crystal; space group; system; method; result
AgAuBa; C2/m; -0.75% uniaxial strain along [100]; r2SCAN meta-GGA; "d_max from Au to its first coordination shell 2.860 Å; average transverse strain 0.183 %"
AuNi₈PdSn₂; P1̄; at 2.5 GPa; r2SCAN meta-GGA; "d_max from Au to its first coordination shell 2.734 Å; (V − V0)/V0 -1.292 %"
As₈Au₄BaSr₅Zn₄; C2/m; at 2 GPa; r2SCAN meta-GGA; "d_max from Au to its first coordination shell 2.553 Å; (V − V0)/V0 -3.225 %"
Ag₅Au₂; C2/m; +1% biaxial strain in the (100) plane; r2SCAN meta-GGA; "d_max from Au to its first coordination shell 2.981 Å; relative change in the (100) interplanar spacing -1.273 %"
AlAu; P2₁/m; +1% uniaxial strain along [001]; r2SCAN meta-GGA; d_max from Au to its first coordination shell 3.316 Å
RbZnAuTe2; Cmme; -1.2% biaxial strain in the (010) plane; HSE06 hybrid DFT; "d_max from Au to its first coordination shell 2.590 Å; relative change in the (010) interplanar spacing 1.001 %"
Au₃BiCo₂In₂; Pmm2; -; DFT (PBEsol); d_max from Au to its first coordination shell 3.519 Å
Au₃Zr; Pmmn; -3% biaxial strain in the (010) plane; r2SCAN meta-GGA; "d_max from Au to its first coordination shell 3.267 Å; relative change in the (010) interplanar spacing 4.763 %"